{"formula": "monoclinic Ba₈SrAu₄", "sg": "C2/m, No. 12", "xc": "DFT-r2SCAN", "C46 [GPa]": 1.2}